| compound | space group | system | method | remark | result |
|---|---|---|---|---|---|
| Ga$_{3}$AlSiO$_{8}$ | #8 | - | r2SCAN+D3(BJ)-ATM | - | one-third of the trace of the high-frequency dielectric tensor 3.324; long-wavelength index of refraction (isotropic average) 1.823 |
| Mo6B3C | Amm2 | -1.5% biaxial strain in the (001) plane | DFT-HSE06 | - | calculated energy gap 0.00 eV |
| scheelite-type YAsO$_{4}$ | - | - | DFT (LDA) | - | hole effective mass m$_{h}$* harmonically averaged over directions 1.729 m₀; G$_{Hill}$ 81.01 GPa; Hill-averaged Young's modulus 210.1 GPa; single-crystal elastic constant C11 293.6 GPa; single-crystal elastic constant C12 141.4 GPa |
| orthorhombic Ag₂CdS₂Te₂V | Fmm2 | - | DFT-PBEsol | - | net magnetization 0.13 μB/atom |
| NbPtCuAl | F-43m | - | DFT (LDA) | - | enthalpy of formation -0.43 eV atom⁻¹ |
| potassium cadmium indium selenide (KCd$_{2}$InSe$_{4}$) | #121 | - | GW (G0W0 from HSE06) | - | calculated smallest valence-to-conduction band gap at the same k-point 1.887 eV |
| NbAlCaSrO$_{6}$ | #216 | - | B1WC | - | calculated energy gap 4.48 eV |
| intermetallic Ni$_{2}$InSn | #123 | - | DFT (LDA) | - | density of states N(E) averaged over approximately E$_{F}$ ± 0.4 eV 0.348 states/eV per atom |
| CdZn4Se2Te3 | R3m | - | SevenNet-l3i5 (machine-learned potential) | without LO-TO splitting | highest phonon wavenumber at q = 0 (without LO–TO splitting) 198 cm^-1 |
| SiGe3 | R3m | -3% biaxial strain in the (0001) plane | DFT-PBEsol | without LO-TO splitting | highest phonon wavenumber at q = 0 (without LO–TO splitting) 417 cm^-1 |
| Ba$_{2}$As$_{2}$O$_{7}$ | #74 | - | SevenNet-l3i5 (machine-learned potential) | - | G$_{Hill}$ 68.58 GPa; Hill-averaged Young's modulus 173.6 GPa; Hill-averaged Poisson ratio 0.265; longitudinal sound velocity v$_{l}$ (polycrystalline) 6.021 km s⁻¹; transverse sound velocity v$_{t}$ of the polycrystalline aggregate 3.403 km s⁻¹; Debye temperature derived from elastic moduli 471.2 K |
| calcium magnesium bismuth bromide (CaMgBiBr) | #166 | - | LAK | - | calculated smallest valence-to-conduction band gap at the same k-point 1.623 eV |
| hafnium zirconium vanadium nitride (HfZr$_{2}$VN$_{4}$) | #139 | - | PET-OMat-S (machine-learned potential) | not the ground state | average volume per atom 11.4 Å³ per atom |
| intermetallic Sc$_{3}$Zr | #123 | - | DFT-PBEsol | - | mean ρ$_{0}$ × λ over crystal directions 11.26 10⁻¹⁶ Ω m²; resistivity–mean free path product in the basal plane 11.20 10⁻¹⁶ Ω m²; Hill-averaged Poisson ratio 0.290; longitudinal sound velocity v$_{l}$ (polycrystalline) 5.069 km s⁻¹; transverse sound velocity v$_{t}$ of the polycrystalline aggregate 2.755 km s⁻¹; Debye temperature derived from elastic moduli 321.3 K |
| tantalum cobalt germanide (TaCoGe) | #129 | -0.75% [001] uniaxial strain | DFT-r2SCAN | without LO-TO splitting | highest phonon wavenumber at q = 0 (without LO–TO splitting) 322 cm^-1 |
| Pb$_{2}$Cs$_{2}$STe$_{2}$ | #12 | - | MACE-MPA-0 (machine-learned potential) | doubtful: it relaxed to a cell whose proportions differ from the given one's by over 8% | average volume per atom 46.6 Å³ per atom |